DFT results

Q: What does r2SCAN meta-GGA give for CaYPtCu (space group F-43m)?
A: The states at Fermi level with spin-orbit coupling is 0.53 per eV per atom and the cohesive energy with spin-orbit coupling is 4.43 eV/atom.

Q: What does r2SCAN meta-GGA give for Au$_{2}$CuAl (space group C2/m)?
A: The states at Fermi level with spin-orbit coupling is 0.26 per eV per atom.

Q: What does r2SCAN meta-GGA give for CoRuSn$_{4}$ (space group I422)?
A: The states at Fermi level with spin-orbit coupling is 0.31 per eV per atom.

Q: What does r2SCAN meta-GGA give for YAu$_{6}$In (space group Pmm2)?
A: The states at Fermi level with spin-orbit coupling is 0.33 per eV per atom.

Task: estimate the r2SCAN+rVV10 result for Ge$_{2}$IrTe$_{2}$Se$_{2}$ (space group C2/m).
Answer: states at Fermi level with spin-orbit coupling 0.33 per eV per atom

Task: estimate the r2SCAN meta-GGA result for LaPtSi$_{2}$ (space group Cmcm).
Answer: states at Fermi level with spin-orbit coupling 0.34 per eV per atom and cohesive energy with spin-orbit coupling 5.67 eV/atom

Task: estimate the r2SCAN meta-GGA result for Ru$_{3}$Ir$_{5}$ (space group Cmmm).
Answer: states at Fermi level with spin-orbit coupling 0.93 per eV per atom and cohesive energy with spin-orbit coupling 6.33 eV/atom

Task: estimate the r2SCAN+rVV10 result for Sr2CuAu3Sb4 (space group P-4m2).
Answer: states at Fermi level with spin-orbit coupling 0.29 per eV per atom

Task: estimate the r2SCAN meta-GGA result for Zr$_{2}$IrAs (space group P2$_{1}$/m).
Answer: states at Fermi level with spin-orbit coupling 0.56 per eV per atom

Task: estimate the r2SCAN meta-GGA result for LaPtAlGe (space group Cmcm).
Answer: states at Fermi level with spin-orbit coupling 0.59 per eV per atom

Task: estimate the r2SCAN meta-GGA result for HfMn2SiC (space group Cmcm).
Answer: states at Fermi level with spin-orbit coupling 0.50 per eV per atom and cohesive energy with spin-orbit coupling 5.39 eV/atom

Q: What does r2SCAN meta-GGA give for Mn$_{3}$NiPt$_{12}$ (space group P4/mmm)?
A: The states at Fermi level with spin-orbit coupling is 0.88 per eV per atom and the cohesive energy with spin-orbit coupling is 5.13 eV/atom.

Q: What does r2SCAN meta-GGA give for La$_{3}$CoSn (space group P-1)?
A: The states at Fermi level with spin-orbit coupling is 0.69 per eV per atom.

Task: estimate the r2SCAN meta-GGA result for Ni$_{3}$Ir (space group P6$_{3}$/mmc).
Answer: states at Fermi level with spin-orbit coupling 1.33 per eV per atom and cohesive energy with spin-orbit coupling 4.98 eV/atom

Task: estimate the r2SCAN+rVV10 result for Ca$_{2}$ScHfSb$_{4}$ (space group P2/m).
Answer: states at Fermi level with spin-orbit coupling 0.26 per eV per atom

Q: What does r2SCAN+rVV10 give for Ba$_{2}$TeI (space group R-3m)?
A: The states at Fermi level with spin-orbit coupling is 0.45 per eV per atom.